Computed values

r2SCAN with semicore states run on amorphous In-Ga-Zn oxide (In:Ga:Zn = 1:3:6), Zn atom (bonded to 5 O at 1.87 to 2.23 Å), defect-free, quenched sample 1 (remark: such values missed their lab check; a learned potential made the glass) finished: C_Q(⁶⁷Zn) = -23.5 MHz
HSE06 on r2SCAN geometries run on amorphous In-Ga-Zn-O (In:Ga:Zn = 5:1:6), In atom (bonded to 5 O at 2.08 to 2.22 Å), defect-free, quenched sample 2 (remark: such values missed their lab check, which had only other elements; a learned potential made the glass) finished: ¹¹⁵In NQCC (C_Q) = -186 MHz